First-principles data

crystal & space group & system & functional & remark & result \\
\hline
zinc-blende GeSi & - & Cr interstitial & r²SCAN with HSE06 band edges & a lower state may be missing; less sure for a partly filled d or f shell & (+1/0) defect level above the top of the valence band 0.93 eV; donor ionization energy (+1/0) 0.17 eV \\
bixbyite In2O3 & Ia-3 & Os on In's site, in its lowest form at each charge & r2SCAN & not checked against measurements & (+2/+1) defect level above the top of the valence band 1.57 eV; pressure coefficient of the (+2/+1) transition level relative to the valence band maximum -11 meV/GPa; rate of change with pressure of E$_{C}$ − E$_{T}$ for the (+2/+1) level 45 meV/GPa \\
ZrO$_{2}$ & Pca2$_{1}$ & Ge on the Zr site & r²SCAN with HSE06 band edges + a polaron self-interaction correction & a charge may not be stable; the host's gap may be too narrow; the carriers probably lie mostly on the host's atoms & (+1/0) defect level above the top of the valence band 0.90 eV; donor ionization energy (+1/0) 4.60 eV \\
an adatom of Pd on free-standing monolayer 2H-MoSe2 & - & - & HSE06 & the defect holds the carrier little better than the perfect sheet does; such values missed their lab check & acceptor ionization energy (0/-1) 2.21 eV; (0/-1) defect level below the bottom of the conduction band -0.23 eV; ε(0/-1) vs. vacuum -3.52 eV \\
MgO & Fm-3m & P on O's site, net spin 1 μB at charge +2 and 2 μB at charge +1 & DD-r²SCAN & one charge is never the lowest (negative U) & (+2/+1) defect level above the top of the valence band 2.77 eV; (+2/+1) defect level below the bottom of the conduction band 5.86 eV \\
hexagonal La$_{2}$O$_{3}$ & - & Mn on the La site, net spin 2 μB at charge +4 and 1 μB at charge +3 & HISS & the spin is unsure; may be a broken-symmetry spin state; the host itself traps this carrier about as well; this method missed its lab check & (+4/+3) defect level above the top of the valence band 0.94 eV; (+4/+3) defect level below the bottom of the conduction band 4.95 eV \\
Mg_Si in free-standing monolayer MoSi$_{2}$N$_{4}$ & - & - & rev-vdW-DF2 & such values missed their lab check & acceptor ionization energy (0/-1) 0.44 eV; (0/-1) defect level below the bottom of the conduction band 1.33 eV; ε(0/-1) vs. vacuum -5.14 eV \\
4H-SiC & - & P–vacancy complex (P$_{C}$–Va$_{Si}$), on the hexagonal site of Si and the quasi-cubic site of C, net spin 0 μB at charge -1 and 1 μB at charge -2, in a metastable form at charge -2 & HISS & the same atoms are lower as another defect; this method missed its lab check & (-1/-2) defect level above the top of the valence band 2.69 eV; (-1/-2) defect level below the bottom of the conduction band 0.99 eV \\
tellurobismuthite (Bi$_{2}$Te$_{3}$) & - & Cu on the Bi site & r²SCAN+rVV10 with HSE06 band edges + a hydrogenic model with r²SCAN's band mass & spin-orbit coupling matters here, and is left out; less sure for a partly filled d or f shell; this method missed its lab check & acceptor ionization energy (0/-1) 0.00 eV; (0/-1) defect level below the bottom of the conduction band 0.84 eV; (-1/-2) defect level above the top of the valence band 0.00 eV; (-1/-2) defect level below the bottom of the conduction band 0.84 eV \\
tetragonal BaTiO3 & P4mm & As on O's site, on the 1b site with 2 Ti neighbours at a mean 2.05 Å & DD-RSH-CAM & the perfect host is probably unstable at 0 K; an unsure finite-size correction; this method missed its lab check & (+5/+3) defect level above the top of the valence band 2.24 eV; (+5/+3) defect level below the bottom of the conduction band 2.12 eV \\
P adatom on a freestanding h-BN monolayer & - & - & r²SCAN+rVV10 + SOC & such values missed their lab check & (+1/0) defect level above the top of the valence band 0.31 eV; ε(+1/0) vs. vacuum -5.73 eV; acceptor ionization energy (0/-1) 3.52 eV; ε(0/-1) vs. vacuum -2.52 eV \\
interstitial Bi in a-SiCN:H with 39 at.% H & - & mean over cells' lowest sites & r²SCAN+rVV10 on r²SCAN geometries & not checked against measurements; the glass is a bond-switching model & (+2/+1) defect level above the top of the valence band 0.21 eV; (+1/0) defect level above the top of the valence band 0.99 eV; acceptor ionization energy (0/-1) 2.28 eV \\